{"formula": "Ga3AlPBiAs2", "sg": "Pm", "xc": "HSEsol+SOC", "remark": "doubtful: it includes the strain energy of another functional's geometry", "energy of mixing from Ga3AlPAs3 and Ga3AlPBi3 in the Pmm2 structure [meV/atom]": 36.05}